Calculated properties

HSE06 hybrid DFT run on Ga4SiO8 [C2/m, monoclinic] finished: lattice constant a = 12.32 Å, lattice constant b = 2.940 Å, lattice constant c = 9.309 Å, density = 5.312 g/cm³, mean distance to the nearest neighbour = 1.818 Å, β of the conventional cell = 126.3 °
r2SCAN meta-GGA run on TaNbW2Se8 (tantalum niobium tungsten selenide) [P3m1, trigonal], neutral V_Se (site 1 of 8), 36 atoms per supercell, pure elements as reference (remark: doubtful: it includes the strain energy of another functional's geometry) finished: defect formation energy = 2.42 eV
DFT (PBEsol) run on WC-type zirconium monotelluride finished: elastic constant C33 = 205.6 GPa, elastic constant C44 = 114.4 GPa, Poisson's ratio (Hill average) = 0.252, longitudinal speed of sound in a polycrystal = 4.927 km/s, transverse speed of sound in a polycrystal = 2.838 km/s, elastic Debye temperature = 328.3 K
vdW-DF-cx+U run on PtN2 [Pa-3], W substituting for Pt, 1 in 8 finished: net spin moment of the cell = 2 μB, largest spin moment on one atom = 1.422 μB
PET-OMat-S (machine-learned potential) run on BaVN3 [Cmcm], (100) surface, 4.2 Å film (remark: doubtful: the cells may differ in a second way, such as a distortion that only some of them made, so their differences needn't come from the stated change) finished: surface energy = 1.08 J/m²
DFT (PBEsol) run on Ba2YTaO6 (barium yttrium tantalate) [I4/m, tetragonal] finished: shear modulus (Hill average) = 64.88 GPa, Young's modulus (Hill average) = 169.6 GPa, elastic constant C11 = 237.5 GPa, elastic constant C12 = 95.78 GPa, elastic constant C13 = 87.05 GPa, elastic constant C33 = 307.6 GPa
r2SCAN+D3(BJ) run on Al2Si2P3Br3 [P31m, trigonal], 2D sheet, 4L finished: cleavage energy = 0.22 J/m²
r2SCAN meta-GGA run on Ti10Al3Sb3 [P-62m] finished: lattice constant a = 7.867 Å, lattice constant c = 5.303 Å
r2SCAN meta-GGA run on Rb3RhCl5F [Cm] finished: energy of formation = -1.86 eV per atom
TASK run on Ga4Se3S [Pmn2_1, orthorhombic], neutral Se_S, 32-atom host supercell finished: theoretical widest gap near the Fermi level = 2.262 eV, theoretical gap between filled and empty levels = 2.262 eV
vdW-DF-cx run on Ta3Nb3In2 intermetallic [I4mm, tetragonal] (remark: doubtful: it includes the strain energy of another functional's geometry) finished: energy of mixing from Ta3In and Nb3In in the P4/mmm structure = -9.688 meV/atom
HSE12 run on MgGa intermetallic [P-6m2, hexagonal], (11-20) slab, 4.7 Å thick finished: theoretical band gap = 0.00 eV
HSE06 hybrid DFT run on SrAgO2 (strontium silver oxide) [P4/mmm, tetragonal], Mn_Ag, 1/8 substitution (remark: doubtful: the cells may differ in a second way, such as a distortion that only some of them made, so their differences needn't come from the stated change) finished: substitution energy = -4.63 eV
OFR2 run on Al6AsSb5 [Cm, monoclinic], neutral V_Sb (site 3 of 5), 48 atoms per supercell, pure elements as reference (remark: doubtful: it includes the strain energy of another functional's geometry) finished: defect formation energy = 3.71 eV
HISS run on Sn3WSe8 [P-3m1] finished: theoretical band gap = 0.00 eV
PBEsol+DMFT run on RhNi3Cu3 intermetallic [Cm, monoclinic] finished: largest lasting moment of a d shell in the paramagnet = 0.344 μB, largest instantaneous moment of a d shell = 1.266 μB, mass enhancement of the quasiparticles = 1.927
DFT (PBEsol) run on YTaO4 [Pmn21], neutral O vacancy (3-fold site), 24-atom cell, from the pure elements finished: defect formation energy = 6.00 eV
PET-OMat-S (machine-learned potential) run on YIrZn intermetallic [P31m, trigonal], Gd_Y, 1/9 substitution finished: substitution energy = 0.08 eV
SOGGA run on Ba2MgSeO6(110) surface [Fm-3m, cubic], 11.2 Å thick finished: ionization potential = 5.25 eV
r2SCAN meta-GGA run on BaY2O4 (barium yttrium oxide) [Cmcm, orthorhombic], Cl_O (next to 2 Y), 1/16 substitution finished: lattice constant a = 3.418 Å, lattice constant b = 11.36 Å, lattice constant c = 11.77 Å, mean distance from the doped site to its 2 nearest neighbours = 2.631 Å, change in volume per atom = 3.294 %
SevenNet-l3i5 (machine-learned potential) run on Hg2Ge2P3As [C2], Si substituting for P (site 2 of 2), 1 in 12 finished: substitution energy = 0.65 eV
DFT (PBEsol) run on Mn5Ga6 intermetallic [Immm, orthorhombic], (010) slab, 9.2 Å thick finished: density of states within about 0.2 eV of the Fermi level = 0.684 states/eV per atom, spin polarisation near the Fermi level = -36.51 %, largest spin moment on one atom = 3.761 μB
rev-vdW-DF2 run on LaNiAu2 intermetallic [Cmcm, orthorhombic], (110) slab, 11.5 Å thick (remark: doubtful: it includes the strain energy of another functional's geometry) finished: surface energy = 1.36 J/m²
DFT (PBEsol) run on Ga5AlN3Sb3(010) surface [Cm, monoclinic], 16.7 Å thick finished: electron affinity = 4.14 eV
SevenNet-0 (machine-learned potential) run on Mn2Fe4Ga2C [P4/mmm] finished: energy of formation = -0.15 eV per atom
r2SCAN meta-GGA run on Y2Ni3ZnGe4 (yttrium nickel zinc germanide) [P-4m2, tetragonal], In_Zn, 1/4 substitution finished: density of states within about 0.4 eV of the Fermi level = 0.372 states/eV per atom
PBEsol+D3(BJ) run on In5Al2Sb7 [P1] finished: theoretical gap between filled and empty levels = 0.185 eV
MACE-MPA-0 (machine-learned potential) run on MgLa2FeSeS5 [P1, triclinic] finished: energy of formation = -1.33 eV per atom
HLE17 run on Zr6AgIn intermetallic [Pm-3, cubic], neutral V_In, 32-atom host supercell finished: density of states within about 0.4 eV of the Fermi level = 1.217 states/eV per atom
r2SCAN+rVV10 run on TlInF3 (thallium indium fluoride) [I4/mmm, tetragonal] finished: energy of formation = -2.33 eV per atom
r2SCAN-L run on Y5CS5 [P-1, triclinic], neutral C_i, 33 atoms per supercell, pure elements as reference (remark: doubtful: it includes the strain energy of another functional's geometry) finished: defect formation energy = -0.41 eV
r2SCAN+D3(BJ)-ATM run on KAg2VO4 (potassium silver vanadium oxide) [I-42m, tetragonal], (100) slab, 8.7 Å thick finished: surface energy = 0.54 J/m²